hydroxylated monoclinic (1̄11) HfO₂ with surface densities of 2.3 × 10¹⁴ cm⁻² terminal OH, 2.3 × 10¹⁴ cm⁻² bridging OH and 2.3 × 10¹⁴ cm⁻² H₂O, C atom (bonded to O and 2 C; one of 2 alike) of intact adsorbed acetylacetone (enol), at a coverage of 0.76/nm² / r2SCAN on r2SCAN+rVV10 geometries (remark: at best metastable, as a reacted form is lower; less sure, as electrons probably drifted into a level that the hole pulls down) / Bader charge of C (with the core hole, counting its charge) -0.31 e / adsorbate's gain of Bader electrons with the core hole (which overstates the charge transfer) 0.31
bare 4H-SiC(11-20), surface C atom (bonded to H and 3 Si; level with the adsorbate-free surface's top heavy atom) beside reacted H2O (split into OH (on Si) and H (on C)), coverage 0.93 per nm² / r2SCAN on r2SCAN+rVV10 geometries (remark: other products may be lower) / Bader charge of C (ground state) -2.16 e / Bader charge of C (with the core hole, counting its charge) -2.07 e
α-cristobalite SiO₂(101) surface with 2.4 OSi(CH3)3 and 2.4 OH groups per nm², C atom (in a molecule with no bond to the surface; bonded to 2 C and Si) of intact adsorbed SiPh(OMe)3, at a coverage of 0.61/nm² / r2SCAN on r2SCAN+rVV10 geometries (remark: one of several forms of this termination) / Bader charge of C (ground state) -0.62 e / Bader charge of C (with the core hole, counting its charge) -1.50 e / adsorbate's gain of Bader electrons with the core hole (which overstates the charge transfer) 0.05
bare (110)-oriented tungsten surface, C atom (bonded to 3 H and C; one of 2 alike) of intact adsorbed AlMe2(OiPr), at a coverage of 0.88/nm² / r2SCAN on r2SCAN+rVV10 geometries (remark: at best metastable, as a reacted form is lower) / Bader charge of C (ground state) -0.02 e / Bader charge of C (with the core hole, counting its charge) -1.12 e / adsorbate's gain of Bader electrons with the core hole (which overstates the charge transfer) 0.41 / range of the initial-state C 1s shifts over the like atoms (highest less lowest) 0.18 eV
bare (111)-oriented aluminum surface, C atom (in CO; bonded to O, and to Al of the surface) of the adsorbed product of the step CoCp(CO)2 → Co(C5H5)(CO)* + CO*, at a coverage of 0.91/nm² / r2SCAN on r2SCAN+rVV10 geometries (remark: the product may have lower forms) / Bader charge of C (ground state) 0.59 e / Bader charge of C (with the core hole, counting its charge) -0.08 e / adsorbate's gain of Bader electrons with the core hole (which overstates the charge transfer) 1.12
bare (111)-oriented iridium surface, C atom (bonded to N and 3 C) of intact adsorbed Ta(NtBu)(NEt2)3, at a coverage of 0.63/nm² / r2SCAN on r2SCAN+rVV10 geometries / Bader charge of C (ground state) 0.39 e / Bader charge of C (with the core hole, counting its charge) -0.65 e / adsorbate's gain of Bader electrons with the core hole (which overstates the charge transfer) 0.61
pristine (101̄0) facet of β-phase Si₃N₄, C atom (in C6H6N; bonded to H and 2 C, and to Si of the surface) of reacted aniline (split into C6H6N (on Si) and H (on N)), at a coverage of 0.76/nm² / r2SCAN on r2SCAN+rVV10 geometries (remark: other products may be lower) / Bader charge of C (ground state) -0.41 e
m-ZrO₂, calcium–carbon complex (Ca(Zr)–C(O)), charge -2, on the O site with 3 Zr at 2.05 to 2.16 Å, atom: C with 1 O at 1.54 Å and 3 Zr at 2.18 to 2.38 Å, part of the defect / r2SCAN / Bader charge of C (ground state) -0.91 e
bare, unpassivated (101̄0) GaN, C atom (bonded to O and 2 C) of intact adsorbed acetylacetone (enol), at a coverage of 1.01/nm² / r2SCAN on r2SCAN+rVV10 geometries (remark: at best metastable, as a reacted form is lower) / Bader charge of C (ground state) 0.79 e
wurtzite (B4) ZnO with a bare (101̄0) surface, C atom (in C3H7O; bonded to H, O and 2 C) of the adsorbed product of the step Ti(OiPr)4 → Ti(OiPr)3* + OiPr*, at a coverage of 0.75/nm² / r2SCAN on r2SCAN+rVV10 geometries (remark: the product may have lower forms) / Bader charge of C (ground state) 0.52 e / Bader charge of C (with the core hole, counting its charge) -0.59 e / adsorbate's gain of Bader electrons with the core hole (which overstates the charge transfer) 0.19
bare hexagonal La₂O₃(0001) surface, C atom (bonded to 3 H and O) of intact adsorbed MeOH, at a coverage of 0.83/nm² / r2SCAN on r2SCAN+rVV10 geometries (remark: at best metastable, as a reacted form is lower) / Bader charge of C (ground state) 0.53 e
amorphous Al2O3 with 7.2 OH per nm², C atom (in C2H6In; bonded to 3 H and In; C-In 2.14 Å) of the adsorbed product of the step O-H* + InMe3 → O-InMe2* + CH4, coverage 0.90 per nm² / r2SCAN on r2SCAN+rVV10 geometries (remark: one small patch, and a learned potential made the glass; the surface is metastable, as it has a lower form; the product may have lower forms) / Bader charge of C (ground state) -0.41 e / Bader charge of C (with the core hole, counting its charge) -1.24 e / adsorbate's gain of Bader electrons with the core hole (which overstates the charge transfer) 0.15
bare (0001)-oriented cobalt surface, C atom (in CH3; bonded to 3 H, and to 3 Co of the surface) of reacted SiMe3(NHSiMe3) (split into C5H16NSi2 (on Co) and CH3 (on Co)), at a coverage of 0.68/nm² / r2SCAN on r2SCAN+rVV10 geometries (remark: other products may be lower) / Bader charge of C (ground state) -0.52 e / Bader charge of C (with the core hole, counting its charge) -1.23 e / adsorbate's gain of Bader electrons with the core hole (which overstates the charge transfer) 0.63
Si₀.₅Ge₀.₅(100)-2×1 with 1 ML of H (one on every dimer atom), C atom (in C6H18AlN3; bonded to 3 H and N; C-N 1.46 Å; one of 4 alike) of reacted Al(NMe2)3 (inserted into a surface Ge-Si bond), at a coverage of 0.82/nm² / r2SCAN on r2SCAN+rVV10 geometries (remark: one random arrangement of the alloy; other products may be lower) / Bader charge of C (ground state) 0.29 e / Bader charge of C (with the core hole, counting its charge) -0.77 e / adsorbate's gain of Bader electrons with the core hole (which overstates the charge transfer) 0.14 / range of the initial-state C 1s shifts over the like atoms (highest less lowest) 0.10 eV
bare (110)-oriented molybdenum surface, C atom (bonded to 3 H and Al) of intact adsorbed AlHMe2, at a coverage of 0.89/nm² / r2SCAN on r2SCAN+rVV10 geometries (remark: partly dissociated, with a bond stretched by over 18%; at best metastable, as a reacted form is lower) / Bader charge of C (ground state) -0.74 e / Bader charge of C (with the core hole, counting its charge) -1.36 e / adsorbate's gain of Bader electrons with the core hole (which overstates the charge transfer) 0.62